{"formula": "NiAl", "sg": "Pm-3m", "case": "Pd migration by the vacancy mechanism, on Al's site, paired with a vacancy of Al", "xc": "optB86b-vdW on r2SCAN geometries", "remark": "not checked against measurements", "solute-vacancy binding energy (positive if they attract) [eV]": 0.27}